Calculations on a surface Hf atom (bonded to 4 O and 2 F, and to Cl of the adsorbate; 0.9 Å below the adsorbate-free surface's top heavy atom) beside reacted HCl (split into Cl (on Hf) and H (on O)) on surface-fluorinated monoclinic HfO₂(001) bearing 7.6 bridging fluorine atoms per square nanometer (surface coverage 0.95 nm⁻²) with PBEsol ΔSCF on r2SCAN+rVV10 geometries (remark: its lab check passed, but had no case like this; one of several forms of this termination; the surface is metastable, as it has a lower form; its calibration, in a metal, may not carry over; other products may be lower; less sure for a transition metal in a compound) yield a core-level Hf 4f7/2 binding energy (from the vacuum level of the adsorbate-free surface, calibrated to one measured line) of 22.61 eV.